Computed values

displacement of one H₂O from [VO(H₂O)₅]²⁺(aq) by C₂H₃O₂⁻(aq) to form [VO(C₂H₃O₂)(H₂O)₄]⁺(aq), ligand, in any protonation state: acetate / LC-ωPBE-D3(BJ)/SMD//B3LYP-D4 with no outer waters (remark: the same calculation in ωB97M-V/SMD missed its lab check; the method's mean absolute error on like measurements is 10.4 log units) / log K for binding at 25 °C 12.3
4H-silicon carbide, Ti_Si–Mg_Si pair, 4H polytype, charge 0, spin 1, on the quasi-cubic site of Si and the quasi-cubic site of Si, about C1 symmetry, nucleus: Ti with 4 C at 1.91 to 2.03 Å, part of the defect, 4.98 Å from the atom with the most spin / r2SCAN on HSE06 geometries (remark: not checked against measurements; the ground state is unsure; the sign means little, as η is near 1) / quadrupole coupling constant eQV_zz/h for titanium-47 -17.4 MHz
A-lanthanum oxide, Hᵢ–Sr_La pair, ground-state structure at each charge state q / DD-r2SCAN (remark: the pair may not be bound; not checked against measurements) / relaxation volume ΔV_rel of the -2 charge state, Fermi energy at the valence band edge 6.3 Å^3 / relaxation volume in charge state -2 with the Fermi level at the conduction band minimum 5.3 Å^3 / change in formation energy per unit tensile biaxial strain in the (001) plane for charge state -2 with the Fermi level at the valence band maximum -159 meV/% / rate of change of the formation energy with uniaxial-stress tensile strain along [100], q = -2, Fermi energy at the valence band edge, lowest value over orientations -34 meV/% / upper limit over orientations of the formation energy vs. tensile strain slope, uniaxial stress along [100], charge -2, Fermi energy at the valence band edge -24 meV/%
4-atom Fe cluster on bare CoSi₂(111), ending in a Si-Co-Si trilayer, energetically preferred 3D or upright adsorption geometry / r2SCAN+rVV10 / r_min(Fe-Fe) within the cluster 2.25 Å / shortest distance to a surface Si atom 2.28 Å / net atomic charge summed over the cluster, Bader method 0.64 e / μ_spin(cluster), Hirshfeld 11.5 μ_B / metal–support adhesion energy of the whole cluster, with the free cluster held in its adsorbed shape (positive if bound) 8.97 eV
non-crystalline In–Ga–Zn oxide with [In]:[Ga]:[Zn] = 2:1:2, O atom (neighbours Zn at 1.92 Å (which has 4 O), Zn at 2.00 Å (4 O), In at 2.09 Å (5 O), Zn at 2.50 Å (4 O); 3.13 Å from the defect) at interstitial H (charge -1; as H on metal; nearest metals Zn at 1.6 Å, Ga at 2.9 Å, In at 3.0 Å, Zn at 3.0 Å and In at 3.5 Å) / HSE06 ΔSCF on r2SCAN geometries (remark: not checked against measurements; a learned potential made the glass; usually not the lowest form at this charge; without the cell's charged background, about 0.2 eV higher per unit of positive charge) / O 1s BE shift vs. mean O BE of the defect-free film -0.27 eV
diamond-cubic Ge (Fd-3m), Si on Ge's site next to interstitial F, in its lowest form at each charge / HSE06 / relaxation volume ΔV_rel of the -1 charge state, Fermi energy at the valence band edge 4.1 Å^3 / relaxation volume in charge state -1 with the Fermi level at the conduction band minimum -4.1 Å^3 / change in formation energy per unit tensile biaxial strain in the (001) plane for charge state -1 with the Fermi level at the valence band maximum -24 meV/% / rate of change of the formation energy with uniaxial-stress tensile strain along [110], q = -1, Fermi energy at the valence band edge, lowest value over orientations -22 meV/% / upper limit over orientations of the formation energy vs. tensile strain slope, uniaxial stress along [110], charge -1, Fermi energy at the valence band edge -1 meV/%
surface reaction HCOOH_ads → HCOO_ads + H_ads on Rh(211) with 2.8 × 10¹⁴ cm⁻² of preadsorbed CH₂CHCH₂, A = 1.07 nm² / harmonic transition-state theory on r2SCAN+rVV10//rev-vdW-DF2 (remark: the same calculation in rev-vdW-DF2 missed its lab check on clean surfaces' barriers; the slab's lower magnetic state isn't used) / 200 °C forward rate constant, log10(k/s⁻¹) 11.9 / 300 °C forward rate constant, log10(k/s⁻¹) 12.1 / 400 °C forward rate constant, log10(k/s⁻¹) 12.3 / log10 of the reverse reaction rate per site in s⁻¹ at unit coverages and 300 °C 3.5
bare W(110), C atom (bonded to 3 H and N; one of 2 alike) of intact adsorbed HNMe2, coverage 0.88 per nm² / PBEsol ΔSCF on r2SCAN+rVV10 geometries (remark: not checked against measurements) / core-level C 1s binding-energy shift (relative to C bonded to 3 H and N in gaseous HNMe2, after adding the adsorbate-free surface's work function) -0.81 eV